Calculated properties

When a nearest-neighbor Mg_Hf–S_O pair in monoclinic hafnium dioxide (charge -1, spin 1/2, on the O site with 3 Hf at a mean 2.08 Å, about C1 symmetry, nucleus: Hf with 6 O at 2.04 to 2.23 Å and 1 S at 2.75 Å, 2.75 Å from the atom with the most spin) is calculated with r²SCAN on HSE06 geometries (remark: this charge is never the stable one; the isotropic part lacks core polarization), the Hf-177 isotropic HFCC is 28.2 MHz and the ¹⁷⁷Hf dipolar HFC A_dip (A∥ = A_iso + 2A_dip) is 5.62 MHz.